Calculated properties

Q: What does PBEsol barriers and modes in the five-frequency model give for Sb in a dilute Cu–Sb alloy at 392 °C and −1.5 GPa (remark: positive pressure is hydrostatic tension)?
A: The log10 impurity diffusivity [cm^2/s] is -15.61.